| Compound | Case | Theory | Remark | Result |
|---|---|---|---|---|
| SiO2(101) (α-cristobalite, single SiOH: 4.9 nm⁻²) | surface O atom (bonded to Si, and to Hf of the adsorbate; 0.1 Å above the adsorbate-free surface's top heavy atom) beside the adsorbed product of the step O-Hf(MeCp)2(OMe)* + H2O → O-Hf(MeCp)(OH)(OMe)* + MeCpH (earlier: Hf(MeCp)2Me(OMe) binds at O-H and loses Me as CH4), coverage 0.61 per nm² | PBEsol ΔSCF on r²SCAN+rVV10 geometries | its lab check passed, but had no case like this; the product may have lower forms | O 1s core-electron binding energy (CEBE) from the adsorbate-free substrate's vacuum level on a scale anchored to one measured line 536.87 eV; O 1s binding energy shift relative to the substrate peak -1.07 eV |
| metathesis reaction MoO2Cl2 + SiH(CH3)3 → MoH(O)2Cl + SiCl(CH3)3 in the gas phase | - | ωB97X-D3(BJ) | - | new Mo–H bond length in the first product 1.70 Å; Mayer bond index for the Mo-H bond formed in the first product 0.93; Hirshfeld partial charge on the Mo atom of the first product 0.86 e; newly formed Si–Cl bond distance in product 2 2.08 Å; Si–Cl Mayer bond order in the second product (new bond) 1.09; q_Hirshfeld(Si) in product 2 0.39 e |